DFT results

HSE06 on r²SCAN+rVV10 geometries predicts that polar orthorhombic (Pca21) HfO2 with Sm on 6.25% of the cation sites and compensating vacancies on 1.56% of the O sites (stress-free, one quasi-random Hf30Sm2O63 cell, uniform polarization reversal through the tetragonal structure) (remark: not checked against measurements; the tetragonal structure is distorted) has a polarization reversal barrier of 65.8 meV per formula unit.